Simulation summary

compound  case  theory  remark  result
Pca21-phase ZrO2 doped with 6.25% La and 6.25% Sc (cation-site basis) and containing 3.12% compensating O vacancies (O-site basis)  no applied stress, one SQS realization with cell contents Zr28La2Sc2O62  r2SCAN+rVV10  a more distorted form of the stress-free polar phase is lower  Bader charge of La (average) 2.14 e; Bader charge of Zr (average) 2.68 e; Bader charge of Sc (average) 2.12 e; Bader charge of O (average) -1.35 e
La:ZrO2 in the antipolar Pbca phase, 6.25 cation% La, with compensating V_O on 1.56% of O sites  coherent with the (111) plane of the polar phase at +3% biaxial strain, in its own most stable orientation, one SQS supercell (Zr30La2O63)  r2SCAN+rVV10  -  Bader charge of La (average) 2.17 e; Bader charge of Zr (average) 2.68 e; Bader charge of O (average) -1.35 e
monoclinic (P21/c) Hf0.25Zr0.75O2 with La on 12.5% of the cation sites and compensating vacancies on 3.12% of the O sites  stress-free, one quasi-random Zr21Hf7La4O62 cell  r2SCAN+rVV10  -  Bader charge of La (average) 2.15 e; Bader charge of Zr (average) 2.67 e; Bader charge of Hf (average) 2.72 e; Bader charge of O (average) -1.35 e